DFT results

compound & symmetry & case & functional & remark & result \\
\hline
(100)-oriented As2 Ba1 Cd1 Sr1 surface & Cmc2₁, No. 36 & film 6.7 angstroms in thickness & TM & doubtful: it includes the strain energy of another functional's geometry & E_surf 0.9 J/m2 \\
2H-tantalum(IV) sulfide & - & Sn-on-S substitution, doped with 6.25% tin & optPBE-vdW & doubtful: the average over energy may be far from the value at the Fermi level itself, and can even change the other way & density of states N(E) averaged over approximately EF ± 0.4 eV 0.501 states/eV per atom \\
(100)-oriented P1 S1 U1 surface & P4/nmm, No. 129 & film 14.8 angstroms in thickness & DFT (LDA) & - & vacuum work function 3.9 eV \\
Ag8 Sn1 & I4/mmm, No. 139 & - & DFT (LDA) & doubtful: it includes the strain energy of another functional's geometry & formation energy from the elements 0.0 eV/atom \\
Fr4 O5 Te1 & I4, No. 79 & vanadium-on-Te substitution, substitution level 1/4 & DFT-HSE06 & - & M_tot per cell 1 Bohr magnetons \\
Al1 Ta2 & - & (101)-cut slab, about 10 Å thick, with gallium in place of the outermost aluminum & v2-sregTM & - & vacuum work function 4.2 eV \\
BaInCrF6 & P3m1 & Cd substituting for In, 1 in 6 & B3PW91 & doubtful & theoretical largest energy gap near the Fermi level 2.141 eV \\
(100)-oriented Ag1 Cd2 Ga1 Se4 surface & I4̄2m, No. 121 & film 15.0 angstroms in thickness & DFT-PBEsol & - & EA 5.1 eV \\
Co5 Zr1 & F4̄3m, No. 216 & Cu-on-Co substitution (16-fold site), substitution level 1/20 & SevenNet-0 (machine-learned potential) & - & substitutional energy 0.1 eV \\
mercuric telluride (HgTe) & F4̄3m, No. 216 & Sb-on-Hg substitution, doped with 25% antimony & r2SCAN-L & doubtful & Im(ñ) at 589 nm 1.698; index of refraction at 193 nm 1.224 \\
(100)-oriented Se3 Si1 Y4 surface & I4/mmm, No. 139 & film 14.3 angstroms in thickness & DFT-PBEsol & - & vacuum work function 3.0 eV \\
Al4 Co1 Pt2 & P2/m, No. 10 & - & GAM & doubtful: it includes the strain energy of another functional's geometry & formation energy from the elements -0.5 eV/atom \\
ordered Hg₀.₈₇₅Zn₀.₁₂₅Te & Amm2, No. 38 & neutral vacant Hg site (site 4 of 4), 32-atom host supercell, chemical potentials taken from the elemental phases & r2SCAN+D3(BJ)-ATM & - & E_f 1.4 eV \\
As2 C2 Nb3 Ti1 & P3m1, No. 156 & - & DFT-HSE06 & - & density of states N(E) averaged over approximately EF ± 0.4 eV 0.240 states/eV per atom \\
(110)-oriented ordered Hf₀.₅Ti₀.₅Se₂ surface & Imma, No. 74 & film 12.9 angstroms in thickness & GAM & - & E_vac − E_VBM 5.2 eV \\
(100)-oriented B2 Ni1 Rh3 surface & C2/m, No. 12 & film 10.9 angstroms in thickness & DFT-r2SCAN & - & density of states N(E) averaged over approximately EF ± 0.2 eV 0.837 states/eV per atom \\